Computed values

formula  case  functional  remark  result
additional sodium atom in the amorphous La2Si2O7 matrix  charge state +1, averaged over cells  RPA on r²SCAN's orbitals  not checked against measurements; a learned potential made the glass; from 1 of 2 cells  ΔEm relative to r2SCAN for migration 10 Å from the lowest site 0.07 eV
the gas-phase dissociation Ir(PF3)3⁻ → Ir(PF3)2⁻ + PF3  -  ωB97M-V//ωB97X-D3(BJ)  not checked against measurements  energy change on dissociation at 0 K 2.45 eV